First-principles data

Within transition-state theory on r2SCAN+rVV10, one N2 molecule in glassy Ta2O5 (at one cell's bottleneck, in a ring of 6 Ta and 6 O atoms, centred 1.48 Å from the nearest atom of the undisturbed glass, closest contact N to O 2.38 Å) (remark: not checked against measurements; a learned potential made the glass; bonds of the glass change; a lower path may be missing; uncertain by an order of magnitude or more; a real film may be far more permeable) is found to have a log₁₀ gas permeability in mol·m/(m²·s·Pa), that cell, dilute limit, 25 °C of -60.2, a log₁₀ gas permeability in mol·m/(m²·s·Pa), that cell, dilute limit, 200 °C of -43.7 and a log₁₀ gas permeability in mol·m/(m²·s·Pa), that cell, dilute limit, 400 °C of -35.3. One Cl2 molecule in amorphous organosilica (SiCOH) with a quarter of its siloxane linkages replaced by Si-CH2-Si (represented by Si32C16O48H32) (at one cell's bottleneck, in a ring of 8 Si, 1 C and 7 O atoms, centred 1.9 Å from the nearest atom of the undisturbed glass, closest contact Cl to H 2.37 Å) was studied in transition-state theory on r2SCAN+rVV10 (remark: not checked against measurements; the glass is a bond-switching model; may hold only below about 10^4 Pa; for the intact gas, which may also react with the glass; one of the path's saddles is unconfirmed, so the barrier may be too low; uncertain by an order of magnitude or more; a real film may be far more permeable), where its log₁₀ gas permeability in mol·m/(m²·s·Pa), that cell, dilute limit, 25 °C equals -82.6. Within transition-state theory on rev-vdW-DF2 on r2SCAN+rVV10 geometries, one CO2 molecule in Si46N32C26H28 model of a-SiCN:H at 21 at% H (remark: not checked against measurements; the glass is a bond-switching model; for the intact gas, which may also react with the glass; may be too low, as a cell with no path isn't counted; uncertain by an order of magnitude or more; a real film may be far more permeable; in some cells the gas reacts beyond the saddle) is found to have a lg P at 25 °C (permeability P in mol/(m·s·Pa), dilute permeant, median over 2 cells) of -41.1, a lg P at 200 °C (permeability P in mol/(m·s·Pa), dilute permeant, median over 2 cells) of -31.7 and a lg P at 400 °C (permeability P in mol/(m·s·Pa), dilute permeant, median over 2 cells) of -26.9. One triplet O2 molecule in amorphous SiO2 structure of typical density obtained via bond-switching moves (at one cell's bottleneck, in a ring of 10 Si and 10 O atoms, centred 2.62 Å from the nearest atom of the undisturbed glass, closest contact O to O 2.64 Å) was studied in transition-state theory on r2SCAN+rVV10 (remark: this method missed its lab check on average over such films; the glass is a bond-switching model; the search can miss sites where the gas takes an electron or reacts; uncertain by an order of magnitude or more; this model of silica is too open, and so too permeable), where its log₁₀ gas permeability in mol·m/(m²·s·Pa), that cell, dilute limit, 25 °C equals -17.4, its log₁₀ gas permeability in mol·m/(m²·s·Pa), that cell, dilute limit, 200 °C equals -16.5, its log₁₀ gas permeability in mol·m/(m²·s·Pa), that cell, dilute limit, 400 °C equals -15.9 and its log₁₀ gas permeability in mol·m/(m²·s·Pa), that cell, dilute limit, 900 °C equals -15.2. One HCl molecule in borophosphosilicate glass with three B and two P to 14 Si (modelled as Si28B6P4O75) was studied in transition-state theory on r2SCAN on r2SCAN+rVV10 geometries (remark: not checked against measurements; the glass is a bond-switching model; for the intact gas, which may also react with the glass; uncertain by an order of magnitude or more; a real film may be far more permeable; in some cells the gas reacts beyond the saddle, or the top is approximate, as no saddle converged), where its lg P at 200 °C (permeability P in mol/(m·s·Pa), dilute permeant, median over 5 cells) equals -29.2, its lg P at 400 °C (permeability P in mol/(m·s·Pa), dilute permeant, median over 5 cells) equals -25.1 and its lg P at 900 °C (permeability P in mol/(m·s·Pa), dilute permeant, median over 5 cells) equals -20.9. One Ar atom in phosphosilicate glass (PSG) with P:Si = 1:8 (Si32P4O74 model) was studied in transition-state theory on PBE0-D3(BJ) on r2SCAN+rVV10 geometries (remark: not checked against measurements; the glass is a bond-switching model; uncertain by an order of magnitude or more; a real film may be far more permeable), where its lg P at 25 °C (permeability P in mol/(m·s·Pa), dilute permeant, median over 5 cells) equals -32.7, its lg P at 200 °C (permeability P in mol/(m·s·Pa), dilute permeant, median over 5 cells) equals -25.8, its lg P at 400 °C (permeability P in mol/(m·s·Pa), dilute permeant, median over 5 cells) equals -22.3 and its lg P at 900 °C (permeability P in mol/(m·s·Pa), dilute permeant, median over 5 cells) equals -18.8. One He atom in a-SiC:H with 42 at.% H (modeled as Si40C44H60) was studied in transition-state theory on r2SCAN on r2SCAN+rVV10 geometries (remark: not checked against measurements; the glass is a bond-switching model; uncertain by an order of magnitude or more; a real film may be far more permeable), where its lg P at 25 °C (permeability P in mol/(m·s·Pa), dilute permeant, median over 5 cells) equals -24.2, its lg P at 200 °C (permeability P in mol/(m·s·Pa), dilute permeant, median over 5 cells) equals -20.2 and its lg P at 400 °C (permeability P in mol/(m·s·Pa), dilute permeant, median over 5 cells) equals -18.1. One CH4 molecule in amorphous silicon oxycarbide with 9% C and no H (modelled as Si42C10O64) (at one cell's bottleneck, in a ring of 12 Si, 1 C and 11 O atoms, centred 2.7 Å from the nearest atom of the undisturbed glass, closest contact H to O 2.16 Å) was studied in transition-state theory on r2SCAN+rVV10 (remark: not checked against measurements; the glass is a bond-switching model; may hold only below about 10^5 Pa; uncertain by an order of magnitude or more; a real film may be far more permeable), where its log₁₀ gas permeability in mol·m/(m²·s·Pa), that cell, dilute limit, 25 °C equals -15.6. One NH3 molecule in a-SiN:H ([H] = 20 at.%, cell composition Si44N62H26) (at one cell's bottleneck, in a ring of 6 Si and 6 N atoms, centred 0.63 Å from the nearest atom of the undisturbed glass, closest contact H to N 1.76 Å) was studied in transition-state theory on r2SCAN+rVV10 (remark: not checked against measurements; the glass is a bond-switching model; for the intact gas, which may also react with the glass; uncertain by an order of magnitude or more; a real film may be far more permeable), where its log₁₀ gas permeability in mol·m/(m²·s·Pa), that cell, dilute limit, 200 °C equals -34.3 and its log₁₀ gas permeability in mol·m/(m²·s·Pa), that cell, dilute limit, 400 °C equals -28.9. Within transition-state theory on r2SCAN+rVV10, one NH3 molecule in amorphous carbon hydrogenated to 36 at.% H (model composition C96H54) (remark: not checked against measurements; the glass is a bond-switching model; may hold only below about 10^4 Pa; for the intact gas, which may also react with the glass; uncertain by an order of magnitude or more; a real film may be far more permeable) is found to have a lg P at 25 °C (permeability P in mol/(m·s·Pa), dilute permeant, median over 5 cells) of -43.0. One NH3 molecule in Si30C10O55H30 model of organosilicate glass (SiCOH) with a methyl-to-silicon ratio of 1:3 was studied in transition-state theory on r2SCAN+rVV10 (remark: not checked against measurements; the glass is a bond-switching model; uncertain by an order of magnitude or more; a real film may be far more permeable; in some cells what the saddle joins is unconfirmed, or a lower path may be missing, or the top is approximate, as no saddle converged), where its lg P at 200 °C (permeability P in mol/(m·s·Pa), dilute permeant, median over 5 cells) equals -17.9 and its lg P at 400 °C (permeability P in mol/(m·s·Pa), dilute permeant, median over 5 cells) equals -16.9. Within transition-state theory on r2SCAN on r2SCAN+rVV10 geometries, one NO molecule in amorphous SiOCN with 11% H (modelled as Si40O40N18C10H14) (remark: not checked against measurements; the glass is a bond-switching model; the search can miss sites where the gas takes an electron or reacts; may hold only below about 10^5 Pa; uncertain by an order of magnitude or more; a real film may be far more permeable; in some cells the top is approximate, as no saddle converged, or the gas only turns or shifts at the saddle) is found to have a lg P at 25 °C (permeability P in mol/(m·s·Pa), dilute permeant, median over 5 cells) of -27.2. One NH3 molecule in amorphous SiO2 (OH/Si = 1/6, modeled as Si36O75H6) was studied in transition-state theory on PBE0-D3(BJ) on r2SCAN+rVV10 geometries (remark: not checked against measurements; the glass is a bond-switching model; may hold only below about 10^-1 Pa; uncertain by an order of magnitude or more; a real film may be far more permeable; in some cells what the saddle joins is unconfirmed, or the barrier is only a lower bound for its path, or a lower path may be missing, or one of the path's saddles is unconfirmed, so the barrier may be too low), where its lg P at 25 °C (permeability P in mol/(m·s·Pa), dilute permeant, median over 5 cells) equals -22.5. One Ar atom in amorphous Si2N2O (at one cell's bottleneck, in a ring of 5 Si, 4 N and 1 O atoms, centred 2.05 Å from the nearest atom of the undisturbed glass, closest contact Ar to Si 2.43 Å) was studied in transition-state theory on r2SCAN+rVV10 (remark: not checked against measurements; a learned potential made the glass; uncertain by an order of magnitude or more; a real film may be far more permeable), where its log₁₀ gas permeability in mol·m/(m²·s·Pa), that cell, dilute limit, 25 °C equals -96.7, its log₁₀ gas permeability in mol·m/(m²·s·Pa), that cell, dilute limit, 200 °C equals -66.3, its log₁₀ gas permeability in mol·m/(m²·s·Pa), that cell, dilute limit, 400 °C equals -51.0 and its log₁₀ gas permeability in mol·m/(m²·s·Pa), that cell, dilute limit, 900 °C equals -35.4. One Xe atom in hydrogenated amorphous silicon carbonitride (SiCN:H) with 39% H (modelled as Si36N22C28H54) (at one cell's bottleneck, in a ring of 12 Si, 5 C and 7 N atoms, centred 1.47 Å from the nearest atom of the undisturbed glass, closest contact Xe to H 2.54 Å) was studied in transition-state theory on r2SCAN+rVV10 (remark: not checked against measurements; the glass is a bond-switching model; uncertain by an order of magnitude or more; a real film may be far more permeable), where its log₁₀ gas permeability in mol·m/(m²·s·Pa), that cell, dilute limit, 25 °C equals -67.4, its log₁₀ gas permeability in mol·m/(m²·s·Pa), that cell, dilute limit, 200 °C equals -47.8 and its log₁₀ gas permeability in mol·m/(m²·s·Pa), that cell, dilute limit, 400 °C equals -37.9. Within transition-state theory on rev-vdW-DF2 on r2SCAN+rVV10 geometries, one CH4 molecule in porous OSG low-k dielectric (SiCOH) with Si:CH3 = 3:2 (represented by Si27C18O45H54) (remark: not checked against measurements; the glass is a bond-switching model; uncertain by an order of magnitude or more; a real film may be far more permeable; in some cells a lower path may be missing, or the top is approximate, as no saddle converged, or one of the path's saddles is unconfirmed, so the barrier may be too low, or the gas only turns or shifts at the saddle, or what the saddle joins is unconfirmed) is found to have a lg P at 25 °C (permeability P in mol/(m·s·Pa), dilute permeant, median over 5 cells) of -12.2, a lg P at 200 °C (permeability P in mol/(m·s·Pa), dilute permeant, median over 5 cells) of -12.4 and a lg P at 400 °C (permeability P in mol/(m·s·Pa), dilute permeant, median over 5 cells) of -12.5.